Co3Ga2B2 (space group No. 65); LDA; electronic DOS in a window of about ±0.2 eV centered on the Fermi energy 0.659 states/eV per atom
ZnLaPt2Al2 (space group No. 164); mBEEF; electronic DOS in a window of about ±0.2 eV centered on the Fermi energy 0.413 states/eV per atom
BaPtInSn2 (space group Imm2); r2SCAN+SOC; electronic DOS in a window of about ±0.2 eV centered on the Fermi energy 0.400 states/eV per atom
Si3CSn2 (space group No. 44); rVV10; electronic DOS in a window of about ±0.2 eV centered on the Fermi energy 0.147 states/eV per atom
Ir2Si3 (space group No. 164); OFR2; electronic DOS in a window of about ±0.2 eV centered on the Fermi energy 0.226 states/eV per atom
Au3Ag2In (space group No. 187), +0.75% [11-20]/[0001] shear strain; r²SCAN; electronic DOS in a window of about ±0.2 eV centered on the Fermi energy 0.265 states/eV per atom; E_strain 0.128 meV per atom; shearing stress 0.260 GPa
Ru3Ir2Ag (space group No. 156); LDA (VWN); electronic DOS in a window of about ±0.2 eV centered on the Fermi energy 0.974 states/eV per atom
Sc2NiAs (space group No. 38); WC; electronic DOS in a window of about ±0.2 eV centered on the Fermi energy 0.647 states/eV per atom; average Fermi velocity 2.649 10⁵ m/s
Ag3BiSe4 (space group No. 12); LAK; electronic DOS in a window of about ±0.2 eV centered on the Fermi energy 0.374 states/eV per atom
Fe2RuZn3 (space group No. 123); HSE (remark: doubtful: the cell isn't fully relaxed); electronic DOS in a window of about ±0.2 eV centered on the Fermi energy 0.323 states/eV per atom; degree of spin polarisation around EF -29.21 %; maximum spin magnetic moment on a single atom 3.243 Bohr magnetons
MgScTa (space group No. 107); r²SCAN; electronic DOS in a window of about ±0.2 eV centered on the Fermi energy 0.499 states/eV per atom; average Fermi velocity 2.553 10⁵ m/s; unscreened plasma energy averaged over polarisation directions 2.631 eV; in-plane Drude plasma frequency 2.951 eV; Drude ħω_p (c-axis component) 1.832 eV; product of resistivity and electron mean free path, averaged over directions 24.12 10⁻¹⁶ Ω m²
RuRh3 (space group No. 187); BEEF-vdW; electronic DOS in a window of about ±0.2 eV centered on the Fermi energy 1.515 states/eV per atom; average Fermi velocity 3.674 10⁵ m/s